Simulation summary

Within r²SCAN+rVV10, the reaction CCTBA → Co2(CO)5(C6H10)* + CO* (CCTBA = dicobalt hexacarbonyl tert-butylacetylene) at a full inhibitor layer of aniline (bound by aniline → C6H6N* + ½ H2; 5.4 per nm²), less one molecule per cell, on clean Cu(111) (1.48 nm² surface unit cell) (remark: a surface atom is drawn up, over an unknown barrier; an unconfirmed saddle) is found to have a partial charge of the reacting Cu atom at the transition state from Bader analysis of 0.55 e, a partial charge of the reacting Co atom at the transition state from Bader analysis of 0.64 e and a partial charge of the reacting C atom at the transition state from Bader analysis of 0.91 e.